Computed values

CCSD(T)//ωB97X-D3(BJ) run on gas-phase dissociation Me2CO → CH3C(O)CH2 + H, parent molecule: acetone (remark: not checked against measurements) finished: 0 K bond dissociation energy = 4.11 eV
CCSD(T)//ωB97X-D3(BJ) run on Be + I dissociation channel of the isolated BeI molecule (remark: not checked against measurements) finished: 0 K bond dissociation energy = 2.17 eV